DFT results

BaMoF6 (barium molybdenum fluoride) (space group R-3), +1.12% shear, axes [11-20] and [0001] by DFT-HSE06 -> magnetic moment 0.25 Bohr magnetons per atom
intermetallic FeCo4Al5 (space group P4/mmm) by DFT-r2SCAN -> magnetic moment 0.03 Bohr magnetons per atom
intermetallic CoCu2 (space group P-3m1), -1.5% biaxial strain parallel to (0001) by mBEEF -> magnetic moment 0.58 Bohr magnetons per atom
intermetallic MnCo8Pt2Pd (space group Amm2) by DFT-PBEsol -> magnetic moment 1.48 Bohr magnetons per atom
SnVPt2Se8 (tin vanadium platinum selenide) (space group P2/m) by rVV10 -> magnetic moment 0.11 Bohr magnetons per atom
Y2Co5P2 (yttrium cobalt phosphide) (space group P4/mmm), +1.5% biaxial strain parallel to (001) by DFT-r2SCAN -> magnetic moment 0.24 Bohr magnetons per atom
KFeF6 (potassium iron fluoride) (space group R-3) by DD-r²SCANH -> magnetic moment 0.38 Bohr magnetons per atom
CoPtNi (space group P3m1) by DFT-PBEsol -> magnetic moment 0.92 Bohr magnetons per atom
intermetallic Mn3FeNi4 (space group P4/mmm) by PBEsol+SOC -> magnetic moment 2.01 Bohr magnetons per atom
intermetallic CoNi3Pd4 (space group R3m) by DFT-PBEsol -> magnetic moment 0.65 Bohr magnetons per atom
intermetallic Fe3PtPd4 (space group Pmmm), constrained to the Fe3PtNi4 lattice by AM05 -> magnetic moment 1.24 Bohr magnetons per atom
intermetallic UGa3 (space group P4/mmm) by DFT-r2SCAN (remark: not the ground state) -> magnetic moment 0.00 Bohr magnetons per atom